## A15 Mo₃Al, -2% [111] uniaxial strain
SG4 results
density of states within about 0.2 eV of the Fermi level: 0.432 states/eV per atom
energy relative to the unstrained cell: 5.794 meV/atom
uniaxial stress, positive in tension: -6.023 GPa

## NbMn₂Fe in No. 123
SevenNet-0 (machine-learned potential) results
remark: without LO-TO splitting
top optical phonon: 233 cm-1